First-principles data

cyclopentadienyl adlayer on Si-terminated Mo3Si(110), surface cell area 1.35 nm²; r²SCAN+rVV10//rev-vdW-DF2 (remark: not checked against measurements); E_form per adsorbate (mean, 5.2 nm⁻², reference states CH4(g), H2(g)) 6.64 eV; E_form per adsorbate (mean, 5.9 nm⁻², reference states CH4(g), H2(g)) 6.83 eV
an adlayer of CHC on Mo(110), 1.12 nm² cell; optB88-vdW//rev-vdW-DF2; E_form per adsorbate (mean, 0.9 nm⁻², reference states CH4(g), H2(g)) 1.11 eV; E_form per adsorbate (mean, 1.8 nm⁻², reference states CH4(g), H2(g)) 1.07 eV; E_form per adsorbate (mean, 2.7 nm⁻², reference states CH4(g), H2(g)) 1.09 eV; E_form per adsorbate (mean, 3.6 nm⁻², reference states CH4(g), H2(g)) 1.09 eV; E_form per adsorbate (mean, 4.5 nm⁻², reference states CH4(g), H2(g)) 1.24 eV; E_form per adsorbate (mean, 5.3 nm⁻², reference states CH4(g), H2(g)) 1.36 eV